DFT (PBEsol) predicts that the band of the Si-H stretch of SiH bonded to Ge and two Si (one mode per cell) at the reacting site after the step Si2H6(g) → Si2H5* + H* (at the two atoms of one dimer (bare Si and bare Si)) on clean Si0.75Ge0.25(001)-2×1 (2.4 nm² cell) (remark: not checked against measurements; the product may have lower forms) has an out-of-plane IR intensity per cell of 8.4 km/mol.
PBEsol with a finer k-mesh on r²SCAN+rVV10 geometries predicts that a shorted parallel-plate capacitor made of (0001)-oriented WZ Al0.67Sc0.33N and (111)-oriented, silicon-terminated CoSi2 electrodes (8 cation planes thick, ordered alloy with zigzag chains of the rarer cation, fluorite-type CoSi2 strained to fit the film, abrupt single-domain model, polarized from bottom to top, with one N moved from the film's outermost layer into the electrode at the top interface, one per 83 Å², neutral cell) (remark: not checked against measurements; an electrode reconstructed) has a net energy of relocating that N atom into the electrode of 4.05 eV.
BEEF-vdW on rescaled rev-vdW-DF2 geometries predicts that substitutional Si at the Sc site 2.6 Å below the Al/Sc-terminated Al3Sc(111) surface (remark: the same calculation in rev-vdW-DF2 missed its lab check on pure metals) has an E_sub (Si replacing Sc, solid Si and Sc as references) of 2.79 eV and an energy of segregation from the corresponding site 4.9 Å deep to this site (negative if favorable) of -0.35 eV.
HSE06-D3(BJ)//r²SCAN+rVV10 predicts that the reaction H* + H* → H2(g) (recombinative desorption) at the two atoms of one dimer (In-H and P-H) on otherwise clean mixed-dimer InP(001)-(2×4) surface (cell cross-section 2.77 nm² parallel to the surface) (remark: r2SCAN+rVV10 missed its lab check on barriers) has an activation energy of 1.42 eV and a reverse barrier from the adsorbed products of 1.08 eV.
transition-state theory on rev-vdW-DF2//r²SCAN+rVV10 predicts that the reaction O-H* + MoOCl4 → O-MoOCl3* + HCl at a full inhibitor layer of butylphosphonic acid (bound by BuPO3H2 + OH* → PC4H10O3* + H2O; 3.4 per nm²), less one molecule per cell, on amorphous SiO2 with 4.1×10¹⁴ OH/cm² (1.45 nm² supercell, gas pressure 10 Pa) (remark: not checked against measurements; one patch of a glass that a learned potential made; the slab has a lower form; with estimated vibrations) has a log10 of the net rate per site in s⁻¹ at 250 °C, ignoring competing reactions of -10.0, a log10 of the net rate per site in s⁻¹ at 400 °C, ignoring competing reactions of -8.0 and a log10 of the net rate per site in s⁻¹ at 550 °C, ignoring competing reactions of -6.7.
r²SCAN+rVV10//rev-vdW-DF2 gives CpTiCl3* + AlCl3* → CpTiCl2* + AlCl4* on the Al-terminated γ-TiAl(110) surface (remark: the same calculation in rev-vdW-DF2 missed its lab check; the energy of spin polarization is rev-vdW-DF2's; DFT didn't follow the whole path; the slab's lower magnetic state isn't used; further bonds break past the saddle) a transition-state energy relative to the separately adsorbed reactants of 0.16 eV.
RPBE//rev-vdW-DF2 predicts that CH3N(CH)NH(ads) → CH3N(CH)N(ads) + H(ads) on the Pt(111) surface has an activation energy from the adsorbed reactant of 0.89 eV.
ωB97M-V//PBE0-D3(BJ) gives the gas-phase reaction Ag(NEt2) → Ag + NEt2 (remark: not checked against measurements) a bond-breaking enthalpy at 298 K of 129.3 kJ mol⁻¹, a free energy change ΔG for the reaction at 298 K, 1 bar of 91 kJ mol⁻¹, a free energy change ΔG for the reaction at 500 K, 1 bar of 65 kJ mol⁻¹ and a free energy change ΔG for the reaction at 700 K, 1 bar of 39 kJ mol⁻¹.